Computed values

Formula; System; Theory; Remark; C_Q(⁷¹Ga) [MHz]; η (EFG)
low-density a-InGaZnO4 (ρ = 5.53 g/cm³); "Ga atom (bonded to 4 O; 3.94 Å from the defect) at interstitial H (charge -1; as a hydroxyl; nearest metals Zn at 2.6 Å, In at 2.8 Å, Ga at 2.9 Å, Ga at 2.9 Å and In at 3.1 Å)"; r2SCAN meta-GGA; "such values missed their lab check; a learned potential made the glass; it may ionize in a larger cell; metals trap two of the electrons, and in HSE06 such forms are almost never as stable as charge +1"; -10.6; 0.65